DFT results

Ru$_{2}$LaSi$_{2}$N in I4/mmm, $\mathrm{Ge_{Si}}$, 10% Ge doping by r2SCAN+SOC -> DOS near E$_{F}$ (about ±0.4 eV) 0.335 states/eV per atom
Sr4Ca3Zn2 in C2/m, (010) surface, 8.5 Å film by r2SCAN -> mean nearest-neighbor separation 3.210 angstrom, slab thickness between the outermost nuclei 6.838 angstrom, minimum nearest-neighbour distance 2.963 angstrom
FeSb2 in Pnnm, (010) surface, 16.1 Å film by PBEsol (remark: doubtful) -> specific surface energy 1.3 J/m^2
CoLa$_{3}$ (100) in Pnma, 6.9-Å-thick slab by SevenNet-l3i5 (machine-learned potential) -> specific surface energy 0.6 J/m^2
CdLi$_{2}$SiTe$_{2}$Se$_{2}$ in C2 by SCAN -> atomic volume 27 Å^3/atom
OsRbCsO₄ in I4̄, potassium at the rubidium position, 1 out of 4 by PBEsol -> substitution energy E$_{sub}$ 0.0 eV
Rh$_{3}$La in C2/m, $\mathrm{Pt_{Rh}}$ (site 3 of 3), sublattice concentration 1/27 by r2SCAN+D3(BJ)-ATM -> DOS near E$_{F}$ (about ±0.4 eV) 0.899 states/eV per atom
Fe$_{2}$USi$_{2}$ (100) in I4/mmm, 3.9-Å-thick slab by LDA -> total magnetic moment per atom 0.0 μ_B/atom